Calculated properties

Calculations on hexagonal tungsten diselenide (0001)/trigonal BaMg2As2 (0001), coincidence cell 2 with r2SCAN+rVV10 with HSE06 band edges yield a valence band offset of WSe2 with respect to BaMg2As2 of -0.802 eV and a conduction band offset of WSe2 with respect to BaMg2As2 of -0.960 eV.

With r2SCAN+rVV10 with HSE06 band edges, we obtain for monoclinic Y2MoO6 (010)/cubic copper niobium sulfide (110) a valence band offset of Y2MoO6 with respect to Cu3NbS4 of -2.10 eV and a conduction band offset of Y2MoO6 with respect to Cu3NbS4 of -1.35 eV.